Task: estimate the Boltzmann equation in PET-MAD, on a structure that the potential relaxed and DFT didn't result for OsSbP (Pmn2$_{1}$, No. 31) (temperature: 300).
Answer: direction-averaged lattice thermal conductivity at room temperature from the phonon BTE with a machine-learning interatomic potential 28.97 W/(m·K), highest principal lattice thermal conductivity at room temperature from the Peierls–Boltzmann equation with a machine-learned force field 30.27 W/(m·K), lattice contribution to the thermal conductivity at room temperature, minimized over direction (Boltzmann equation, ML interatomic potential) 26.46 W/(m·K), ratio of maximum to minimum directional lattice thermal conductivity at room temperature from the Boltzmann transport equation with a machine learning interatomic potential 1.14, mean lattice contribution to the thermal conductivity at room temperature with all elements monoisotopic (Boltzmann equation, machine-learnt potential) 30.11 W/(m·K) and MLIP-predicted mean relative line width of the phonon modes at room temperature from the Peierls-Boltzmann equation 0.4 %

Q: What does Boltzmann equation in PET-MAD (on a structure that the potential relaxed and DFT didn't) give for NaS (sodium disulfide) (Pmmn, No. 59) (temperature: 300)?
A: The direction-averaged lattice thermal conductivity at room temperature from the phonon BTE with a machine-learning interatomic potential is 2.20 W/(m·K), the highest principal lattice thermal conductivity at room temperature from the Peierls–Boltzmann equation with a machine-learned force field is 2.30 W/(m·K), the lattice contribution to the thermal conductivity at room temperature, minimized over direction (Boltzmann equation, ML interatomic potential) is 2.10 W/(m·K), the ratio of maximum to minimum directional lattice thermal conductivity at room temperature from the Boltzmann transport equation with a machine learning interatomic potential is 1.07, the mean lattice contribution to the thermal conductivity at room temperature with all elements monoisotopic (Boltzmann equation, machine-learnt potential) is 2.20 W/(m·K) and the MLIP-predicted mean relative line width of the phonon modes at room temperature from the Peierls-Boltzmann equation is 4.7 %.

Task: estimate the Boltzmann equation in PET-MAD (on a structure that the potential relaxed and DFT didn't) result for CuBeScS$_{3}$ (R3m, No. 160) (temperature: 300).
Answer: direction-averaged lattice thermal conductivity at room temperature from the phonon BTE with a machine-learning interatomic potential 6.90 W/(m·K), highest principal lattice thermal conductivity at room temperature from the Peierls–Boltzmann equation with a machine-learned force field 7.80 W/(m·K), lattice contribution to the thermal conductivity at room temperature, minimized over direction (Boltzmann equation, ML interatomic potential) 5.00 W/(m·K), ratio of maximum to minimum directional lattice thermal conductivity at room temperature from the Boltzmann transport equation with a machine learning interatomic potential 1.57, mean lattice contribution to the thermal conductivity at room temperature with all elements monoisotopic (Boltzmann equation, machine-learnt potential) 6.90 W/(m·K) and MLIP-predicted mean relative line width of the phonon modes at room temperature from the Peierls-Boltzmann equation 1.7 %

Q: What does Boltzmann equation in PET-OMAD, on a structure that the potential relaxed and DFT didn't give for RbPdTlAs$_{2}$ (Cmcm, No. 63) (temperature: 300)?
A: The direction-averaged lattice thermal conductivity at room temperature from the phonon BTE with a machine-learning interatomic potential is 0.40 W/(m·K), the highest principal lattice thermal conductivity at room temperature from the Peierls–Boltzmann equation with a machine-learned force field is 0.51 W/(m·K), the lattice contribution to the thermal conductivity at room temperature, minimized over direction (Boltzmann equation, ML interatomic potential) is 0.35 W/(m·K), the ratio of maximum to minimum directional lattice thermal conductivity at room temperature from the Boltzmann transport equation with a machine learning interatomic potential is 1.48, the mean lattice contribution to the thermal conductivity at room temperature with all elements monoisotopic (Boltzmann equation, machine-learnt potential) is 0.40 W/(m·K) and the MLIP-predicted mean relative line width of the phonon modes at room temperature from the Peierls-Boltzmann equation is 7.1 %.

Task: estimate the Boltzmann equation in PET-MAD (on a structure that the potential relaxed and DFT didn't) result for Na$_{2}$LuScO$_{4}$ (R$\bar{3}$m, No. 166) (temperature: 300).
Answer: direction-averaged lattice thermal conductivity at room temperature from the phonon BTE with a machine-learning interatomic potential 7.80 W/(m·K), highest principal lattice thermal conductivity at room temperature from the Peierls–Boltzmann equation with a machine-learned force field 10.50 W/(m·K), lattice contribution to the thermal conductivity at room temperature, minimized over direction (Boltzmann equation, ML interatomic potential) 2.20 W/(m·K), ratio of maximum to minimum directional lattice thermal conductivity at room temperature from the Boltzmann transport equation with a machine learning interatomic potential 4.71, mean lattice contribution to the thermal conductivity at room temperature with all elements monoisotopic (Boltzmann equation, machine-learnt potential) 7.80 W/(m·K) and MLIP-predicted mean relative line width of the phonon modes at room temperature from the Peierls-Boltzmann equation 2.3 %

Q: What does Boltzmann equation in PET-MAD (on a structure that the potential relaxed and DFT didn't) give for layered LiRhO$_{2}$ (R$\bar{3}$m, No. 166) (temperature: 300)?
A: The direction-averaged lattice thermal conductivity at room temperature from the phonon BTE with a machine-learning interatomic potential is 6.00 W/(m·K), the highest principal lattice thermal conductivity at room temperature from the Peierls–Boltzmann equation with a machine-learned force field is 7.60 W/(m·K), the lattice contribution to the thermal conductivity at room temperature, minimized over direction (Boltzmann equation, ML interatomic potential) is 2.90 W/(m·K), the ratio of maximum to minimum directional lattice thermal conductivity at room temperature from the Boltzmann transport equation with a machine learning interatomic potential is 2.64, the mean lattice contribution to the thermal conductivity at room temperature with all elements monoisotopic (Boltzmann equation, machine-learnt potential) is 6.10 W/(m·K) and the MLIP-predicted mean relative line width of the phonon modes at room temperature from the Peierls-Boltzmann equation is 6.8 %.

Task: estimate the Boltzmann equation in PET-OMat, on a structure that the potential relaxed and DFT didn't result for Er$_{2}$BiIn$_{3}$O$_{9}$ (P6$_{3}$cm, No. 185) (temperature: 300).
Answer: direction-averaged lattice thermal conductivity at room temperature from the phonon BTE with a machine-learning interatomic potential 4.64 W/(m·K), highest principal lattice thermal conductivity at room temperature from the Peierls–Boltzmann equation with a machine-learned force field 5.50 W/(m·K), lattice contribution to the thermal conductivity at room temperature, minimized over direction (Boltzmann equation, ML interatomic potential) 4.21 W/(m·K), ratio of maximum to minimum directional lattice thermal conductivity at room temperature from the Boltzmann transport equation with a machine learning interatomic potential 1.31, mean lattice contribution to the thermal conductivity at room temperature with all elements monoisotopic (Boltzmann equation, machine-learnt potential) 4.74 W/(m·K) and MLIP-predicted mean relative line width of the phonon modes at room temperature from the Peierls-Boltzmann equation 3.1 %

Task: estimate the Boltzmann equation in PET-MAD (on a structure that the potential relaxed and DFT didn't) result for ZnGeP$_{2}$O$_{8}$ (C2/m, No. 12) (temperature: 300).
Answer: direction-averaged lattice thermal conductivity at room temperature from the phonon BTE with a machine-learning interatomic potential 2.90 W/(m·K), highest principal lattice thermal conductivity at room temperature from the Peierls–Boltzmann equation with a machine-learned force field 4.10 W/(m·K), lattice contribution to the thermal conductivity at room temperature, minimized over direction (Boltzmann equation, ML interatomic potential) 1.40 W/(m·K), ratio of maximum to minimum directional lattice thermal conductivity at room temperature from the Boltzmann transport equation with a machine learning interatomic potential 2.92, mean lattice contribution to the thermal conductivity at room temperature with all elements monoisotopic (Boltzmann equation, machine-learnt potential) 2.90 W/(m·K) and MLIP-predicted mean relative line width of the phonon modes at room temperature from the Peierls-Boltzmann equation 5.4 %

Q: What does Boltzmann equation in PET-MAD, on a structure that the potential relaxed and DFT didn't give for ZnAs$_{2}$ (zinc diarsenide) (I4$_{1}$22, No. 98) (temperature: 300)?
A: The direction-averaged lattice thermal conductivity at room temperature from the phonon BTE with a machine-learning interatomic potential is 4.10 W/(m·K), the highest principal lattice thermal conductivity at room temperature from the Peierls–Boltzmann equation with a machine-learned force field is 5.62 W/(m·K), the lattice contribution to the thermal conductivity at room temperature, minimized over direction (Boltzmann equation, ML interatomic potential) is 3.34 W/(m·K), the ratio of maximum to minimum directional lattice thermal conductivity at room temperature from the Boltzmann transport equation with a machine learning interatomic potential is 1.69, the mean lattice contribution to the thermal conductivity at room temperature with all elements monoisotopic (Boltzmann equation, machine-learnt potential) is 4.14 W/(m·K) and the MLIP-predicted mean relative line width of the phonon modes at room temperature from the Peierls-Boltzmann equation is 2.1 %.

In experiments on HfO2 (monoclinic, P21/c), the thermal conductivity is 1.14 W/(m K).
Q: What does Boltzmann equation in PET-MAD (on a structure that the potential relaxed and DFT didn't) give for rutile hafnium oxide (temperature: 300)?
A: The direction-averaged lattice thermal conductivity at room temperature from the phonon BTE with a machine-learning interatomic potential is 25.02 W/(m·K).

Task: estimate the Boltzmann equation in PET-MAD, on a structure that the potential relaxed and DFT didn't result for BaIn$_{2}$P$_{2}$ (P6$_{3}$/mmc, No. 194) (temperature: 300).
Answer: direction-averaged lattice thermal conductivity at room temperature from the phonon BTE with a machine-learning interatomic potential 7.54 W/(m·K), highest principal lattice thermal conductivity at room temperature from the Peierls–Boltzmann equation with a machine-learned force field 8.69 W/(m·K), lattice contribution to the thermal conductivity at room temperature, minimized over direction (Boltzmann equation, ML interatomic potential) 5.24 W/(m·K), ratio of maximum to minimum directional lattice thermal conductivity at room temperature from the Boltzmann transport equation with a machine learning interatomic potential 1.66, mean lattice contribution to the thermal conductivity at room temperature with all elements monoisotopic (Boltzmann equation, machine-learnt potential) 7.59 W/(m·K) and MLIP-predicted mean relative line width of the phonon modes at room temperature from the Peierls-Boltzmann equation 1.1 %

Q: What does Boltzmann equation in PET-MAD (on a structure that the potential relaxed and DFT didn't) give for Li$_{2}$PtO$_{3}$ (lithium platinate) (C2/m, No. 12) (temperature: 300, grain: 20)?
A: The direction-averaged lattice thermal conductivity at room temperature from the phonon BTE with a machine-learning interatomic potential is 3.60 W/(m·K), the highest principal lattice thermal conductivity at room temperature from the Peierls–Boltzmann equation with a machine-learned force field is 4.30 W/(m·K), the lattice contribution to the thermal conductivity at room temperature, minimized over direction (Boltzmann equation, ML interatomic potential) is 2.50 W/(m·K), the ratio of maximum to minimum directional lattice thermal conductivity at room temperature from the Boltzmann transport equation with a machine learning interatomic potential is 1.71, the mean lattice contribution to the thermal conductivity at room temperature with all elements monoisotopic (Boltzmann equation, machine-learnt potential) is 3.60 W/(m·K) and the MLIP-predicted mean relative line width of the phonon modes at room temperature from the Peierls-Boltzmann equation is 6.8 %.

Task: estimate the Boltzmann equation in PET-MAD, on a structure that the potential relaxed and DFT didn't result for LiCaN (Pnma, No. 62) (temperature: 300).
Answer: direction-averaged lattice thermal conductivity at room temperature from the phonon BTE with a machine-learning interatomic potential 8.71 W/(m·K), highest principal lattice thermal conductivity at room temperature from the Peierls–Boltzmann equation with a machine-learned force field 11.78 W/(m·K), lattice contribution to the thermal conductivity at room temperature, minimized over direction (Boltzmann equation, ML interatomic potential) 6.55 W/(m·K), ratio of maximum to minimum directional lattice thermal conductivity at room temperature from the Boltzmann transport equation with a machine learning interatomic potential 1.80, mean lattice contribution to the thermal conductivity at room temperature with all elements monoisotopic (Boltzmann equation, machine-learnt potential) 8.84 W/(m·K) and MLIP-predicted mean relative line width of the phonon modes at room temperature from the Peierls-Boltzmann equation 2.1 %

Task: estimate the Boltzmann equation in PET-OMAD, on a structure that the potential relaxed and DFT didn't result for AgTaO$_{3}$ (silver tantalate) (R$\bar{3}$c, No. 167) (temperature: 300).
Answer: direction-averaged lattice thermal conductivity at room temperature from the phonon BTE with a machine-learning interatomic potential 4.53 W/(m·K), highest principal lattice thermal conductivity at room temperature from the Peierls–Boltzmann equation with a machine-learned force field 4.89 W/(m·K), lattice contribution to the thermal conductivity at room temperature, minimized over direction (Boltzmann equation, ML interatomic potential) 4.35 W/(m·K), ratio of maximum to minimum directional lattice thermal conductivity at room temperature from the Boltzmann transport equation with a machine learning interatomic potential 1.12, mean lattice contribution to the thermal conductivity at room temperature with all elements monoisotopic (Boltzmann equation, machine-learnt potential) 4.54 W/(m·K) and MLIP-predicted mean relative line width of the phonon modes at room temperature from the Peierls-Boltzmann equation 4.7 %

Task: estimate the Boltzmann equation in PET-OMAD, on a structure that the potential relaxed and DFT didn't result for Rb$_{2}$HfAs$_{2}$ (Ibam, No. 72) (temperature: 300).
Answer: direction-averaged lattice thermal conductivity at room temperature from the phonon BTE with a machine-learning interatomic potential 0.77 W/(m·K), highest principal lattice thermal conductivity at room temperature from the Peierls–Boltzmann equation with a machine-learned force field 1.36 W/(m·K), lattice contribution to the thermal conductivity at room temperature, minimized over direction (Boltzmann equation, ML interatomic potential) 0.38 W/(m·K), ratio of maximum to minimum directional lattice thermal conductivity at room temperature from the Boltzmann transport equation with a machine learning interatomic potential 3.53, mean lattice contribution to the thermal conductivity at room temperature with all elements monoisotopic (Boltzmann equation, machine-learnt potential) 0.77 W/(m·K) and MLIP-predicted mean relative line width of the phonon modes at room temperature from the Peierls-Boltzmann equation 3.5 %

Q: What does Boltzmann equation in PET-MAD, on a structure that the potential relaxed and DFT didn't give for KLaF$_{4}$ (potassium lanthanum fluoride) (P4/mmm, No. 123) (temperature: 300)?
A: The direction-averaged lattice thermal conductivity at room temperature from the phonon BTE with a machine-learning interatomic potential is 4.91 W/(m·K), the highest principal lattice thermal conductivity at room temperature from the Peierls–Boltzmann equation with a machine-learned force field is 5.92 W/(m·K), the lattice contribution to the thermal conductivity at room temperature, minimized over direction (Boltzmann equation, ML interatomic potential) is 2.89 W/(m·K), the ratio of maximum to minimum directional lattice thermal conductivity at room temperature from the Boltzmann transport equation with a machine learning interatomic potential is 2.05, the mean lattice contribution to the thermal conductivity at room temperature with all elements monoisotopic (Boltzmann equation, machine-learnt potential) is 4.92 W/(m·K) and the MLIP-predicted mean relative line width of the phonon modes at room temperature from the Peierls-Boltzmann equation is 3.3 %.

Task: estimate the Boltzmann equation in PET-MAD, on a structure that the potential relaxed and DFT didn't result for Ag$_{2}$Zn$_{5}$P$_{2}$I$_{6}$ (I$\bar{4}$2m, No. 121) (temperature: 300).
Answer: direction-averaged lattice thermal conductivity at room temperature from the phonon BTE with a machine-learning interatomic potential 0.53 W/(m·K), highest principal lattice thermal conductivity at room temperature from the Peierls–Boltzmann equation with a machine-learned force field 0.54 W/(m·K), lattice contribution to the thermal conductivity at room temperature, minimized over direction (Boltzmann equation, ML interatomic potential) 0.52 W/(m·K), ratio of maximum to minimum directional lattice thermal conductivity at room temperature from the Boltzmann transport equation with a machine learning interatomic potential 1.04, mean lattice contribution to the thermal conductivity at room temperature with all elements monoisotopic (Boltzmann equation, machine-learnt potential) 0.54 W/(m·K) and MLIP-predicted mean relative line width of the phonon modes at room temperature from the Peierls-Boltzmann equation 3.4 %

Task: estimate the Boltzmann equation in PET-MAD (on a structure that the potential relaxed and DFT didn't) result for LuNbN$_{2}$ (P6$_{3}$/mmc, No. 194) (temperature: 300).
Answer: direction-averaged lattice thermal conductivity at room temperature from the phonon BTE with a machine-learning interatomic potential 63.20 W/(m·K), highest principal lattice thermal conductivity at room temperature from the Peierls–Boltzmann equation with a machine-learned force field 79.70 W/(m·K), lattice contribution to the thermal conductivity at room temperature, minimized over direction (Boltzmann equation, ML interatomic potential) 30.4 W/(m·K), ratio of maximum to minimum directional lattice thermal conductivity at room temperature from the Boltzmann transport equation with a machine learning interatomic potential 2.62, mean lattice contribution to the thermal conductivity at room temperature with all elements monoisotopic (Boltzmann equation, machine-learnt potential) 63.40 W/(m·K) and MLIP-predicted mean relative line width of the phonon modes at room temperature from the Peierls-Boltzmann equation 0.5 %

Task: estimate the Boltzmann equation in PET-OMat, on a structure that the potential relaxed and DFT didn't result for LiTm$_{2}$PS$_{2}$ (R3m, No. 160) (temperature: 300).
Answer: direction-averaged lattice thermal conductivity at room temperature from the phonon BTE with a machine-learning interatomic potential 5.28 W/(m·K), highest principal lattice thermal conductivity at room temperature from the Peierls–Boltzmann equation with a machine-learned force field 7.12 W/(m·K), lattice contribution to the thermal conductivity at room temperature, minimized over direction (Boltzmann equation, ML interatomic potential) 1.59 W/(m·K), ratio of maximum to minimum directional lattice thermal conductivity at room temperature from the Boltzmann transport equation with a machine learning interatomic potential 4.47, mean lattice contribution to the thermal conductivity at room temperature with all elements monoisotopic (Boltzmann equation, machine-learnt potential) 5.29 W/(m·K) and MLIP-predicted mean relative line width of the phonon modes at room temperature from the Peierls-Boltzmann equation 2.3 %

Q: What does Boltzmann equation in PET-MAD, on a structure that the potential relaxed and DFT didn't give for BaNiCo$_{2}$O$_{6}$ (P$\bar{3}$1m, No. 162) (temperature: 300)?
A: The direction-averaged lattice thermal conductivity at room temperature from the phonon BTE with a machine-learning interatomic potential is 20.46 W/(m·K), the highest principal lattice thermal conductivity at room temperature from the Peierls–Boltzmann equation with a machine-learned force field is 28.83 W/(m·K), the lattice contribution to the thermal conductivity at room temperature, minimized over direction (Boltzmann equation, ML interatomic potential) is 3.72 W/(m·K), the ratio of maximum to minimum directional lattice thermal conductivity at room temperature from the Boltzmann transport equation with a machine learning interatomic potential is 7.75, the mean lattice contribution to the thermal conductivity at room temperature with all elements monoisotopic (Boltzmann equation, machine-learnt potential) is 21.07 W/(m·K) and the MLIP-predicted mean relative line width of the phonon modes at room temperature from the Peierls-Boltzmann equation is 1.0 %.

Q: What does Boltzmann equation in PET-MAD, on a structure that the potential relaxed and DFT didn't give for PdPtSnS$_{6}$ (P3m1, No. 156) (temperature: 300)?
A: The direction-averaged lattice thermal conductivity at room temperature from the phonon BTE with a machine-learning interatomic potential is 43.91 W/(m·K), the highest principal lattice thermal conductivity at room temperature from the Peierls–Boltzmann equation with a machine-learned force field is 65.48 W/(m·K), the lattice contribution to the thermal conductivity at room temperature, minimized over direction (Boltzmann equation, ML interatomic potential) is 0.77 W/(m·K), the ratio of maximum to minimum directional lattice thermal conductivity at room temperature from the Boltzmann transport equation with a machine learning interatomic potential is 84.54, the mean lattice contribution to the thermal conductivity at room temperature with all elements monoisotopic (Boltzmann equation, machine-learnt potential) is 47.18 W/(m·K) and the MLIP-predicted mean relative line width of the phonon modes at room temperature from the Peierls-Boltzmann equation is 0.8 %.

Task: estimate the Boltzmann equation in PET-MAD, on a structure that the potential relaxed and DFT didn't result for Rb$_{2}$Li$_{2}$TiTe$_{4}$ (P4$_{2}$/mcm, No. 132) (temperature: 300).
Answer: direction-averaged lattice thermal conductivity at room temperature from the phonon BTE with a machine-learning interatomic potential 0.34 W/(m·K), highest principal lattice thermal conductivity at room temperature from the Peierls–Boltzmann equation with a machine-learned force field 0.38 W/(m·K), lattice contribution to the thermal conductivity at room temperature, minimized over direction (Boltzmann equation, ML interatomic potential) 0.26 W/(m·K), ratio of maximum to minimum directional lattice thermal conductivity at room temperature from the Boltzmann transport equation with a machine learning interatomic potential 1.48, mean lattice contribution to the thermal conductivity at room temperature with all elements monoisotopic (Boltzmann equation, machine-learnt potential) 0.35 W/(m·K) and MLIP-predicted mean relative line width of the phonon modes at room temperature from the Peierls-Boltzmann equation 5.3 %

Q: What does Boltzmann equation in PET-MAD, on a structure that the potential relaxed and DFT didn't give for zircon-type tantalum borate (temperature: 300, grain: 20)?
A: The direction-averaged lattice thermal conductivity at room temperature from the phonon BTE with a machine-learning interatomic potential is 40.45 W/(m·K), the highest principal lattice thermal conductivity at room temperature from the Peierls–Boltzmann equation with a machine-learned force field is 46.29 W/(m·K), the lattice contribution to the thermal conductivity at room temperature, minimized over direction (Boltzmann equation, ML interatomic potential) is 37.52 W/(m·K), the ratio of maximum to minimum directional lattice thermal conductivity at room temperature from the Boltzmann transport equation with a machine learning interatomic potential is 1.23, the mean lattice contribution to the thermal conductivity at room temperature with all elements monoisotopic (Boltzmann equation, machine-learnt potential) is 40.60 W/(m·K) and the MLIP-predicted mean relative line width of the phonon modes at room temperature from the Peierls-Boltzmann equation is 0.7 %.

Q: What does Boltzmann equation in PET-MAD, on a structure that the potential relaxed and DFT didn't give for RbBaBi (Pnma, No. 62) (temperature: 300)?
A: The direction-averaged lattice thermal conductivity at room temperature from the phonon BTE with a machine-learning interatomic potential is 0.70 W/(m·K), the highest principal lattice thermal conductivity at room temperature from the Peierls–Boltzmann equation with a machine-learned force field is 0.79 W/(m·K), the lattice contribution to the thermal conductivity at room temperature, minimized over direction (Boltzmann equation, ML interatomic potential) is 0.56 W/(m·K), the ratio of maximum to minimum directional lattice thermal conductivity at room temperature from the Boltzmann transport equation with a machine learning interatomic potential is 1.42, the mean lattice contribution to the thermal conductivity at room temperature with all elements monoisotopic (Boltzmann equation, machine-learnt potential) is 0.70 W/(m·K) and the MLIP-predicted mean relative line width of the phonon modes at room temperature from the Peierls-Boltzmann equation is 2.0 %.